Computed values

silicon disulfide (space group P21/c, #14) / r2SCAN+rVV10 / bulk modulus: 19 GPa
cesium barium bismuth oxide CsBa2Bi2O7 (space group I4/mmm, #139) / DFT (r2SCAN) / bulk modulus: 96 GPa
SnTaO3 (space group C2) / DFT (r2SCAN) / bulk modulus: 72 GPa
AlSr2O3F (space group P4/nmm, #129) / DFT (r2SCAN) / bulk modulus: 118 GPa
intermetallic La2RhAu (space group P21/m, #11) / DFT (r2SCAN) / bulk modulus: 70 GPa
Hf3CAs (space group Cmcm, #63) / DFT (r2SCAN) / bulk modulus: 171 GPa
Zr2Co2Zn (space group Immm) / DFT (r2SCAN) / bulk modulus: 141 GPa
dysprosium iron boride DyFe2B2 (space group Fddd, #70) / DFT (r2SCAN) / bulk modulus: 164 GPa
strontium zinc oxide SrZn3O4 (space group Cm, #8) / DFT (r2SCAN) / bulk modulus: 48 GPa
ordered ScIn1.5Al0.5 (space group Cmmm, #65) / DFT (r2SCAN) / bulk modulus: 72 GPa
YNi3ZnAl (space group P2/m) / DFT (r2SCAN) / bulk modulus: 134 GPa
intermetallic LaNi3Rh2 (space group Cmmm, #65) / DFT (r2SCAN) / bulk modulus: 169 GPa
Y2MoO5 (space group Pnma) / r2SCAN+U / bulk modulus: 199 GPa
intermetallic BaIn5 (space group P6/mmm, #191) / DFT (r2SCAN) / bulk modulus: 34 GPa
Ta3Mn2 (space group I4/mmm) / DFT (r2SCAN) / bulk modulus: 243 GPa
Mg5Au4Bi (space group P4/mmm) / DFT-PBEsol / bulk modulus: 75 GPa